Formula; Symmetry; Functional; Result; experiment
alpha-Li2O; -; HSE06 hybrid DFT; calculated least direct gap 7.16 eV; -
K3Nb(O2)4; I-42m; HSE06 hybrid DFT; calculated least direct gap 4.77 eV; -
RbSbSe2; C2/c; r²SCANh; "calculated least direct gap 2.27 eV; calculated band gap with spin-orbit coupling 2.14 eV; density 4.11 g/cm³; energy above competing phases -14 meV/atom"; -
Zn3(AsO4)2; P21/c; HSE06 hybrid DFT; "calculated least direct gap 4.56 eV; calculated band gap with spin-orbit coupling 4.42 eV; density 4.48 g/cm³; energy above competing phases 12 meV/atom"; Zn3(AsO4)2 (phase not stated): density 4.913 g/cm³ (288 K)